{"formula": "GaAs(110) with OH on all top-layer Ga sites and H on all top-layer As sites, one per site", "case": "recoil ejection of Ga(OH) from the surface, kick along the outward normal to the group Ga(OH) as a whole, which has 3 Ga-As bonds to the surface and whose Ga lies 1.94 Å below the highest atom, 1.35 nm² cell at 0 K, one trajectory after a recoil of 6.641 eV", "xc": "r2SCAN molecular dynamics", "remark": "may be off, as the trajectory didn't conserve energy well", "E_kin,⊥(Ga(OH)) at t = 13.3 fs [eV]": 6.07, "E_kin,⊥(Ga(OH)) at t = 28.3 fs [eV]": 4.90, "E_kin,⊥(Ga(OH)) at t = 44.8 fs [eV]": 3.66, "E_kin,⊥(Ga(OH)) at t = 62.8 fs [eV]": 2.58, "E_kin,⊥(Ga(OH)) at t = 86.8 fs [eV]": 1.56, "E_kin,⊥(Ga(OH)) at t = 118.3 fs [eV]": 0.73}